r2SCAN+rVV10 on rev-vdW-DF2 geometries predicts that an ordered monolayer of the alkyne C12H5F17 (R-C≡CH → RCC* + ½ H2, R = 1H,1H,2H,2H-perfluorodecyl) on bare Ta(110) surface (2.61 molecules per square nanometre, with 1 in the computational cell) (remark: not checked against measurements) has a reaction energy per molecule (from the uncoated surface and the gas, negative if favourable) of -5.18 eV and a work function of the uncoated surface of 5.02 eV.
r2SCAN ΔSCF on r2SCAN+rVV10 geometries predicts that an Al atom (bonded to 2 C and Cl, and to O of the surface) of intact adsorbed AlMe2Cl on amorphous Si2N2O slab with 1.7 NH2/nm², 3.4 OH/nm² and 3.4 NH/nm² on its surface (adsorption density 0.85 nm⁻²) (remark: its lab check passed, but had no case like this; one small patch, and a learned potential made the glass; the surface is metastable, as it has a lower form; its calibration, in a metal, may not carry over) has a core-level Al 2p3/2 binding energy (from the vacuum level of the adsorbate-free surface, calibrated to one measured line) of 78.45 eV.
DFT-r2SCAN predicts that a Ga atom (neighbours O at 1.79, 1.80, 1.88 and 1.90 Å; nearest metal Ga at 3.12 Å; 2.42 Å from the defect) at interstitial H (charge +1; as a hydroxyl; nearest metals Ga at 2.4 Å, Ga at 2.5 Å, Zn at 2.9 Å, In at 3.1 Å and Ga at 3.2 Å) in amorphous In-Ga-Zn oxide (In:Ga:Zn = 1:2:1) (remark: not checked against measurements; a learned potential made the glass; without the cell's charged background, about 0.2 eV higher per unit of positive charge; with the core hole its sign may differ) has an initial-state Ga 1s binding-energy shift (relative to its element's mean in the defect-free film) of 0.27 eV and an initial-state Ga 1s binding-energy shift (relative to the same atom without the defect) of 0.39 eV.
HSE06 on r2SCAN geometries gives a Ga atom (bonded to 4 O; 3.54 Å from the defect) at interstitial H (charge +1; as a hydroxyl; nearest metals Ga at 2.4 Å, Ga at 2.4 Å, Ga at 2.8 Å, Ga at 3.0 Å and Ga at 3.3 Å) in am-Ga2O3 (remark: such values missed their lab check; a learned potential made the glass) a quadrupole coupling C_Q of ⁷¹Ga of -14.3 MHz.
DFT-HSE06 predicts that a Cr_Ge center in rutile GeO2 (charge +1, spin 1/2, about D2h symmetry, nucleus: O with 1 Cr at 1.88 Å and 2 Ge at 1.91 Å, 1.88 Å from the atom with the most spin, mean of 2 alike) has a principal ¹⁷O hyperfine value (smallest in size) of -1.43 MHz, a principal ¹⁷O hyperfine value (middle in size) of 4.10 MHz, a principal ¹⁷O hyperfine value (largest in size) of 6.42 MHz and a core-polarization part of the isotropic ¹⁷O hyperfine coupling of -4.89 MHz.
r2SCAN+rVV10 gives the ligand transfer F* + TiCl4 → Cl* + TiFCl3, which hands Cl to a top Sc atom (originally bonded to 5 F; already with 2 Cl in place of as many F) on ScF3(100) at its fivefold site (1.62 nm² cell) a zero-point correction to the adsorption energy before reaction of 0.02 eV.
DFT-r2SCAN gives orthorhombic Al3 Ni1 in Pnma, No. 62 (cementite-type, c < a < b, relaxed uniaxial tension along [100]) a strain energy (at 1% tensile strain) of 0.8 meV/atom, a strain energy (at 2.5% tensile strain) of 4.8 meV/atom, a strain energy (at 5% tensile strain) of 18.6 meV/atom, a strain energy (at 7.5% tensile strain) of 40.0 meV/atom, a strain energy (at 10% tensile strain) of 66.3 meV/atom and a strain energy (at 12.5% tensile strain) of 94.0 meV/atom.
ωB97X-D3(BJ) predicts that the WBr5 + SiH(CH3)3 → WHBr4 + SiBr(CH3)3 ligand-exchange transition state in the gas phase (doublet pathway) has a magnitude of the imaginary frequency of 132 cm-1, a W-Si distance (additional bond between the two reactants) of 3.30 Å, a W-Si Mayer bond order (additional bond between the two reactants) of 0.14, a total Hirshfeld charge on the first reactant's atoms of -0.13 e and a net spin population on the first reactant's atoms of 1.00.
LAK + Landauer transport predicts that interstitial O at the Σ5 (310)[001] symmetric tilt grain boundary in θ-CuAl2 (solute coverage 2.2 atoms/nm²) (remark: the same calculation in r2SCAN missed its lab check on pure metals' clean boundaries; may include another fault beside the boundary; may not be converged) has a specific resistance added to the clean boundary's of 0.276 fΩ m², a specific resistance of 0.799 fΩ m², a mean electron reflection probability of 42.0 % and a Landauer conductance per area of 0.5259 ×10¹⁵ S/m².
LAK on r2SCAN geometries gives an O atom (bonded to 2 In and 1 Ga; 2.98 Å from the defect) at interstitial H (charge -1; as H on metal; nearest metals In at 1.9 Å, In at 2.3 Å, Ga at 3.0 Å, Ga at 3.1 Å and In at 3.2 Å) in a-InGaO (In:Ga = 2:1) (remark: such values missed their lab check; a learned potential made the glass; usually not the lowest form at this charge; the sign means little, as η is near 1) a quadrupole coupling C_Q of ¹⁷O of 4.72 MHz.
ωB97M-V//ωB97X-D3(BJ) gives an intermediate in the gas-phase exchange of ligands between RhCl3 and BBr3 to give RhBrCl2 and BBr2Cl (singlet state, old and new bonds both present) (remark: not checked against measurements; a ground state's spin is unsure) an enthalpy at 298 K relative to the separated reactants of -109.8 kJ/mol.
LC-ωPBE-D3(BJ)/SMD//B3LYP-D4 gives rupture of the Si–O linkage of Si(CH2Cl)(CH3)2–OSiH3 by aqueous HF accompanied by H3O⁺, as a cluster model of a silylated oxide or low-k film (direct mechanism with no adduct intermediate, 3 additional explicit waters, preformed etchant complex at 1 mol/L) (remark: this method missed its lab check) a Gibbs energy of the reactant complex relative to the separated reactants (25 °C) of 31.2 kJ/mol, a Gibbs energy of the transition state relative to the separated reactants (Si-F forms, Si-O breaks and 3 H transfers, 25 °C) of 85.9 kJ/mol and a Gibbs energy of the product complex relative to the separated reactants (25 °C) of 25.5 kJ/mol.
DFT-r2SCAN predicts that an O atom (bonded to 2 Ga and 1 Zn; 2.49 Å from the defect) at an O vacancy with one H 3.9 Å away (charge -1; as H on metal; the missing O was bonded to 2 Ga and 1 Zn; the metals nearest to the vacant site are Zn at 1.2 Å, Ga at 1.8 Å, Ga at 2.2 Å, Zn at 3.1 Å and Zn at 3.6 Å) in amorphous In-Ga-Zn oxide (In:Ga:Zn = 1:3:2) (remark: such values missed their lab check; a learned potential made the glass; metals trap two of the electrons, and in HSE06 such forms are almost never as stable as charge +1; includes a lasting rearrangement of the glass) has a quadrupole coupling C_Q of ¹⁷O of 5.94 MHz and a field-gradient asymmetry η of 0.39.
HISS predicts that interstitial C in monoclinic ZrO2 in P21/c (net spin 1 μB at charge -1 and 0 μB at charge -2, in a metastable form at charge -1) (remark: one charge is never the lowest (negative U); such values missed their lab check) has a relaxation energy (charge -1, from the geometry of charge -2) of 1.17 eV, a Huang Rhys factor (charge -1, from the geometry of charge -2) of 29, an effective phonon energy (charge -1, along the -1/-2 configuration coordinate) of 35 meV, a relaxation energy (charge -2, from the geometry of charge -1) of 1.20 eV, a Huang Rhys factor (charge -2, from the geometry of charge -1) of 25 and an effective phonon energy (charge -2, along the -1/-2 configuration coordinate) of 42 meV.
ωB97M-V/SMD//B3LYP-D4 predicts that the scission of the Si-N bond of Si(NHSiH3)2(NH2)-NHSiH3 (a Si3N4 model cluster) by H2F3⁻ in aqueous solution (3 additional explicit water molecules, 1 M etchant, associative mechanism) (remark: this method missed its lab check) has a Gibbs energy of the reactant complex relative to the separated reactants (25 °C) of -6.7 kJ/mol, a Gibbs energy of the first transition state relative to the separated reactants (Si-F forms, 25 °C) of 22.5 kJ/mol, a Gibbs energy of the first intermediate relative to the separated reactants (adduct, 25 °C) of -45.7 kJ/mol, a Gibbs energy of the second transition state relative to the separated reactants (2 H transfers, 25 °C) of -7.4 kJ/mol, a Gibbs energy of the second intermediate relative to the separated reactants (adduct, 25 °C) of -26.8 kJ/mol and a Gibbs energy of the third intermediate relative to the separated reactants (adduct, 25 °C) of -26.6 kJ/mol.
ωB97X-D3(BJ) gives gaseous Zr(N(CH3)2)3(HCOO) a dipole moment of 0.73 D.
DFT-r2SCAN predicts that an O atom (bonded to 3 Zn; 2.98 Å from the defect) at an O vacancy with one H 2.9 Å away (charge -1; as H on metal; the missing O was bonded to 4 Zn; the metals nearest to the vacant site are Zn at 1.1 Å, Zn at 1.6 Å, Zn at 2.2 Å, Zn at 3.2 Å and Zn at 3.3 Å) in a-InGaZnO (In:Ga:Zn = 1:1:4) (remark: not checked against measurements; a learned potential made the glass; metals trap two of the electrons, and in HSE06 such forms are almost never as stable as charge +1; includes a lasting rearrangement of the glass; without the cell's charged background, about 0.2 eV higher per unit of positive charge; with the core hole its sign may differ) has an initial-state O 1s binding-energy shift (relative to its element's mean in the defect-free film) of -0.51 eV and an initial-state O 1s binding-energy shift (relative to the same atom without the defect) of -0.04 eV.
transition-state theory with Eckart tunneling on ωB97M-V//ωB97X-D3(BJ) predicts that the gas-phase ligand exchange Mo(CH2CHCH2)4 + AlH3 → MoH(CH2CHCH2)3 + AlH2(CH2CHCH2) (remark: not checked against measurements; a lower saddle may exist; one step's saddle wasn't found in DFT; the pair may be trapped as a complex) has a log10 of the reaction probability per collision (100 °C, high-pressure limit) of -7.3, a log10 of the reaction probability per collision (200 °C, high-pressure limit) of -6.5, a log10 of the reaction probability per collision (300 °C, high-pressure limit) of -6.0 and a log10 of the reaction probability per collision (400 °C, high-pressure limit) of -5.6.
LAK on r2SCAN geometries gives an O atom (bonded to 3 Ga; 2.29 Å from the defect) at an O vacancy (charge 0; the missing O was bonded to 3 Ga; nearest metals Ga at 1.4 Å, Ga at 1.7 Å, Ga at 2.8 Å, Ga at 3.1 Å and Ga at 3.3 Å) in a-InGaO (In:Ga = 1:5) (remark: such values missed their lab check; a learned potential made the glass; includes a lasting rearrangement of the glass) a quadrupole coupling C_Q of ¹⁷O of 4.25 MHz.
DFT-r2SCAN predicts that interstitial F at the coincidence interface of Al-terminated θ-CuAl2(001) with N-terminated WC-type TaN(0001) (most stable site, one solute atom per 1.08 nm², matched at 3:15 surface cells, rotated by 15°, TaN strained by 0.1% and -3.7%) (remark: an idealized interface, with no sites tried inside the TaN) has a shortest F-Al distance from the solute of 1.90 Å and a Voronoi volume of the F solute of 13.7 Å³.
ωB97X-D3(BJ) predicts that the transition state of the gas-phase silylation Ta((CH3)3CN)(N(CH3)2)3 + SiHCl3 → Ta((CH3)3CN)(N(CH3)2)2(SiCl3) + HN(CH3)2 (elementary reaction 1 of 2 in the spin-singlet route) has a Ta-N distance (bond that the reaction breaks) of 2.11 Å, a Ta-N Mayer bond order (bond that the reaction breaks) of 0.70, a H-Si distance (bond that the reaction breaks) of 1.83 Å, a H-Si Mayer bond order (bond that the reaction breaks) of 0.77, a Ta-Si distance (bond that the reaction forms) of 4.39 Å and a Ta-Si Mayer bond order (bond that the reaction forms) of 0.04.
r2SCAN-D4//ωB97X-D3(BJ) predicts that the reactant complex of the gas-phase protolysis Hf(NH2)3Cl + NH3 → Hf(NH2)4 + HCl (singlet) (remark: not checked against measurements) has an enthalpy at 298 K relative to the separated reactants of -63.6 kJ/mol.
HSE06 on r2SCAN+rVV10 geometries gives magnesium- and molybdenum-codoped wurtzite AlN, with 37.5% and 12.5% of cation sites occupied, respectively (zero external stress, random alloy modelled by one Al24Mg18Mo6N48 SQS) (remark: this method missed its lab check; an electronic state is unsure; a structure has almost no gap, so the k-mesh may be too coarse) a theoretical band gap (counting any defect levels) of 0.40 eV.
HSE06 on r2SCAN geometries predicts that an O atom (neighbours In at 2.01 Å (which has 5 O), In at 2.11 Å (5 O), In at 2.19 Å (5 O); 2.63 Å from the defect) at an O vacancy (charge +2; the missing O was bonded to 3 In and 1 Ga; nearest metals In at 2.3 Å, In at 2.4 Å, Ga at 2.4 Å, In at 2.5 Å and Ga at 3.7 Å) in a-InGaZnO (In:Ga:Zn = 3:2:1) (remark: such values missed their lab check; a learned potential made the glass) has a quadrupole coupling C_Q of ¹⁷O of -4.17 MHz and a field-gradient asymmetry η of 0.86.
HISS gives interstitial hydrogen close to the interface of a HfO2/SiO2 bilayer on (001)-oriented Si0.5Ge0.5 biaxially strained to the Si lattice constant (0.6 Å into the amorphous SiO2 from interface 1, the upper (001) face of Si0.5Ge0.5 against SiO2, bonded to 1 Ge + 1 Si at charge +1, bonded to 1 Si at charge -1, Fermi level at the VBM of Si0.5Ge0.5, against H2 molecules) (remark: one site in one model; its depth differs with its charge; not checked against measurements) a formation energy (charge +1) of 0.79 eV.
r2SCAN+rVV10//rev-vdW-DF2 gives AlH(CH3)2* on Al/Rh-terminated RhAl(110) precovered with 5.9 Cl*/nm² (surface cell area 1.01 nm²) (remark: the same calculation in rev-vdW-DF2 missed its lab check on clean surfaces; a bond is so stretched that an adsorbate may be little more than its pieces; the layer rearranges into a higher form than its reference, and a lower one may exist; it may split as it lands) an adsorption energy (negative if bound) of -2.55 eV and a change in adsorption energy from the clean surface (positive if weaker) of 0.17 eV.
harmonic transition-state theory on rev-vdW-DF2 gives the reaction MoO2Br2* → MoO2Br* + Br* on Si-terminated Mo3Si(110) precovered with 3.7 N(CH3)2 per nm² (surface cell area 1.35 nm²) (remark: this method missed its lab check on clean surfaces' barriers; the barrier may be too high, as the path starts above the reactants' lowest state; the layer rearranges into a higher form than its reference, and a lower one may exist; the search may have missed a lower arrangement of the layer; may be too fast, as any rise to the separated fragments isn't counted) a log10 of the reaction probability per collision from the gas (300 °C, if the layer doesn't block it) of 0.0.
r2SCAN ΔSCF on r2SCAN+rVV10 geometries gives an S atom (in SH; bonded to H, and to La of the surface; accepting 5 H bonds from O) of reacted H2S (split into SH (on La) and H (on O)) on hexagonal La2O3(0001) hydroxylated to 10.0 OH groups/nm² (adsorption density 0.83 nm⁻²) (remark: not checked against measurements; one of several forms of this termination; the surface is metastable, as it has a lower form; other products may be lower; a little less sure, as it converged slowly) a core-level S 2p3/2 binding-energy shift (relative to S bonded to 2 H in gaseous H2S) of -5.41 eV and a final-state (screening) part of the S 2p3/2 shift (relative to S bonded to 2 H in gaseous H2S) of -2.31 eV.
DFT-HSE06 predicts that w-Zn0.67Mg0.33O with 8.33% Sc and 4.17% compensating vacancies on the cation sublattice (zero external stress, random alloy modelled by one Zn26Mg16Sc4O48 SQS) (remark: not checked against measurements) has a static permittivity perpendicular to c (at fixed strain) of 7.18 and a static permittivity along c (at fixed strain) of 10.63.
DFT-HSE06 gives interstitial H near the interface of SiO2 on Si(001) (0.5 Å into the Si from interface 1, bonded to 1 O at charge +1, bonded to 1 Si at charge -1) (remark: one site in one model; shallow levels aren't counted; its depth differs with its charge) a stable charge with the Fermi level at the VBM of Si of 1 e and a stable charge with the Fermi level at the CBM of Si of -1 e.
PBEsol ΔSCF on r2SCAN+rVV10 geometries gives a surface Ir atom (bonded to 9 Ir, and to Co of the adsorbate; level with the adsorbate-free surface's top heavy atom) beside reacted Co(CO)3(NO) (split into C2CoNO3 (on Ir) and CO (on Ir)) on clean Ir(111) surface (adsorption density 0.98 nm⁻²) (remark: its lab check passed, but had no case like this; other products may be lower) a core-level Ir 4f7/2 binding energy (from the Fermi level, calibrated to one measured line) of 60.37 eV and a core-level Ir 4f7/2 binding-energy shift (relative to the substrate's own line) of -0.44 eV.
ωB97X-D3(BJ) gives the gas-phase ligand exchange Ru(CH3)Cp(CO)2 + Al(CH3)3 → Ru(CH3)2(CO)2 + Al(CH3)2Cp a Ru-C distance (new bond in the first product) of 2.04 Å, a Ru-C Mayer bond order (new bond in the first product) of 1.09, a Hirshfeld charge on the Ru in the first product of 0.42 e, a Al-C distance (new bond in the second product) of 2.26 Å, a Al-C Mayer bond order (new bond in the second product) of 1.88 and a Hirshfeld charge on the Al in the second product of 0.50 e.